DFT results

[the study of doping limits (r2SCAN, against HSE06's band edges)] monoclinic LiZn₆Al₁₇Te₃₂ (P2, no. 3): depth of the n-type pinning level below the bottom of the conduction band = 0.80 eV, E_pin(p-type) − E_VBM = 0.83 eV, min(n-type doping limit below CBM, p-type doping limit above VBM) = 0.80 eV
[the study of doping limits (r2SCAN+rVV10, against HSE06's band edges)] chalcopyrite CdSnP2 (I-42d): depth of the n-type pinning level below the bottom of the conduction band = -0.28 eV, E_pin(p-type) − E_VBM = 0.13 eV
[the study of doping limits (r2SCAN+rVV10, against HSE06's band edges)] Na2Al2Si2Te2Se5S (P1): depth of the n-type pinning level below the bottom of the conduction band = 0.87 eV, E_pin(p-type) − E_VBM = 1.10 eV, min(n-type doping limit below CBM, p-type doping limit above VBM) = 0.87 eV
[the study of doping limits (r2SCAN+rVV10, against HSE06's band edges)] tetragonal CuGa₂AsTe₂ (I4̄m2, no. 119): depth of the n-type pinning level below the bottom of the conduction band = 0.39 eV, E_pin(p-type) − E_VBM = -0.37 eV